{"formula": "adsorbate-free Mo(110)", "case": "surface Mo atom (bonded to 10 Mo, and to O of the adsorbate; 0.2 Å above the adsorbate-free surface's top heavy atom; one of 2 alike) beside intact adsorbed Mo(CO)6, adsorbate coverage of 0.89 per nm²", "xc": "r2SCAN on r2SCAN+rVV10 geometries", "remark": "partly dissociated, with a bond stretched by over 18%", "ground-state q_Bader(Mo) [e]": 0.18, "net Bader charge of the core-ionized molybdenum atom, core-hole charge included [e]": -0.23}
{"formula": "Mo(NH)(OH)* → Mo(OH)N* + H* on the Mo/N-terminated β-Mo2N(001) surface", "xc": "harmonic transition-state theory on rev-vdW-DF2", "remark": "this method missed its lab check on barriers", "decadic logarithm of the forward rate coefficient in s⁻¹ at 200 °C": 1.6, "decadic logarithm of the forward rate coefficient in s⁻¹ at 300 °C": 3.6, "decadic logarithm of the forward rate coefficient in s⁻¹ at 400 °C": 5.1, "log10 of the backward rate constant in site⁻¹ s⁻¹ at 300 °C and unit coverages": 3.8}
{"formula": "clean tungsten (110) surface", "case": "H2O adsorbed on a full inhibitor layer of methoxytrimethylsilane (bound by SiMe3(OMe) → SiC4H11O* + ½ H2; 2.7 per nm²), 1.48 nm² supercell", "xc": "r2SCAN+rVV10", "remark": "some of the layer's molecules broke further as it was packed", "closest O···W contact, O of the molecule to W of the surface [Å]": 2.34, "closest H···O contact, H of the molecule to O of the surface [Å]": 2.06, "Bader charge of the adsorbate [e]": -0.03}
{"formula": "otherwise H-covered Si(001)-2×1", "case": "reaction SiH4(g) → SiH3* + H* (dissociative adsorption; SiH3 goes to the Ge atom and H to the Si atom) at the two atoms of one dimer (bare Si and bare Ge), 2.36 nm² cell", "xc": "RPBE//r2SCAN+rVV10", "remark": "not checked against measurements", "E_ads before reaction (negative = bound) [eV]": 0.05, "product energy referenced to the separated reactants [eV]": -1.48}
{"formula": "a single Rh adatom on Si(111), with one F on each top Si atom", "xc": "transition-state theory on rev-vdW-DF2 with r2SCAN+rVV10's prefactor", "remark": "the same calculation in r2SCAN+rVV10 missed its lab check on barriers; it lies within the top layers, so is no ordinary adatom; an idealized termination", "per-path rate constant for hopping in the lowest-barrier direction at 25 °C [s⁻¹]": 7e-16, "per-path rate constant for hopping in the lowest-barrier direction at 100 °C [s⁻¹]": 2e-10, "per-path rate constant for hopping in the lowest-barrier direction at 250 °C [s⁻¹]": 0.00031, "per-path rate constant for hopping in the lowest-barrier direction at 400 °C [s⁻¹]": 0.86}
{"formula": "clean (11-20)-oriented AlN surface", "case": "neutral Y atom on Al's site, 1.07 nm² supercell", "xc": "HSE06-D3(BJ)//r2SCAN+rVV10", "remark": "r2SCAN+rVV10 missed its lab check", "segregation energy from the fifth atomic layer to the top atomic layer (negative if favourable) [eV]": -2.34, "segregation energy from the fifth atomic layer to the second atomic layer (negative if favourable) [eV]": -0.31, "segregation energy from the fifth atomic layer to the third atomic layer (negative if favourable) [eV]": -0.19, "segregation energy from the fifth atomic layer to the fourth atomic layer (negative if favourable) [eV]": 0.03}
{"formula": "am-In2O3", "case": "In atom (bonded to 5 O; to 6 O without the defect; 2.80 Å from the defect) at an O vacancy holding one H (charge +1; as H on metal; the missing O was bonded to 3 In; nearest metals In at 2.3 Å, In at 2.7 Å, In at 2.8 Å, In at 2.8 Å and In at 3.6 Å)", "xc": "DFT-r2SCAN", "remark": "such values missed their lab check, which had only other elements; a learned potential made the glass", "¹¹⁵In quadrupole coupling C_Q (eQV_zz/h) [MHz]": 372, "η (EFG)": 0.55}
{"formula": "aqueous [CrO3(O2)]²⁻", "case": "tetrahedral, singlet, ligand bound by 1 O; ligand, in any protonation state: peroxide", "xc": "B3LYP-D4/C-PCM with 12 explicit outer waters", "avg. d(Cr–O_ligand) [Å]": 1.766, "mean distance from chromium to its oxo oxygen atoms [Å]": 1.616, "number of hydrogen bonds donated to outer-sphere water molecules": 0.00, "number of H-bonds accepted from outer-shell waters": 8}
{"formula": "anatase TiO2", "case": "(112) film at 0% biaxial strain, space group I41/amd, the ideal anatase cell's axes a ≤ b", "xc": "DFT-PBEsol", "remark": "the same calculation in r2SCAN+rVV10 missed its lab check; r2SCAN+rVV10 missed a lab check of how strain shifts anatase's soft mode", "soft-mode wavenumber along a [cm^-1]": 225, "soft-mode frequency (E ∥ b) [cm^-1]": 225, "soft-mode frequency along the c axis [cm^-1]": 326, "soft-mode dielectric strength normalised to the sum over all polar phonons (E ∥ a)": 0.41, "soft-mode dielectric strength normalised to the sum over all polar phonons (E ∥ b)": 0.41, "soft-mode dielectric strength normalised to the sum over all polar phonons (E ∥ c)": 1}
{"formula": "gas-phase dissociative ionization e⁻ + GaMe → Ga⁺ + CH3 + 2 e⁻", "xc": "ωB97M-V//ωB97X-D3(BJ)", "remark": "not checked against measurements", "thermodynamic threshold (T = 0 K) [eV]": 8.59}
{"formula": "amorphous Si2N2O with 1.7 NH2, 3.4 OH and 3.4 NH per nm²", "case": "MoF6 adsorbed, 1.18 nm² cell, gas at 10 Pa", "xc": "transition-state theory on ωB97M-V//r2SCAN+rVV10", "remark": "not checked against measurements; includes a surface proton's move; one patch of a glass that a learned potential made; the slab has a lower form", "log10 of the fractional coverage of physisorbed or chemisorbed intact molecules in equilibrium with the gas at 250 °C, not counting reactions": -4.2}
{"formula": "dissociation of adsorbed AlH2Cl into adsorbed AlH2 and Cl on the Al/Sc-terminated Al3Sc(111) surface", "xc": "harmonic transition-state theory on rev-vdW-DF2", "remark": "this method missed its lab check on barriers; the saddle has no imaginary mode on a rigid slab", "decadic logarithm of the forward rate coefficient in s⁻¹ at 200 °C": 12.1, "decadic logarithm of the forward rate coefficient in s⁻¹ at 300 °C": 12.2, "decadic logarithm of the forward rate coefficient in s⁻¹ at 400 °C": 12.3, "log10 of the backward rate constant in site⁻¹ s⁻¹ at 300 °C and unit coverages": 9.1, "common logarithm of the reaction probability per molecule striking the surface from the gas at 300 °C": 0.0}